Simulation summary

[r2SCAN] Cd6S2SeTe3 [P3m1], (10-10) in-plane biaxial strain of -1.6%: volume per atom = 30.3 Å^3/atom
[GFN1-xTB (tight binding)] Rh8Au [I4/mmm], (001) in-plane biaxial strain of -2%: volume per atom = 14.4 Å^3/atom